crystal, symmetry, case, theory, result, measured
anti-CdI2-type Ti2O (10-10) surface, #164, 10.3-Å-thick slab, LDA, density of states within about 0.2 eV of the Fermi level 1.146 states/eV per atom, -
D019 WCo3, #194, -, PBE, lattice constant a 5.109 Å; lattice constant c 4.096 Å; density 12.94 g/cm³; mean distance to the nearest neighbour 2.500 Å; shortest distance between two atoms 2.484 Å, "a = 5.13, c = 4.13 Å (Ni3Sn type (D0_19), X-ray diffraction)"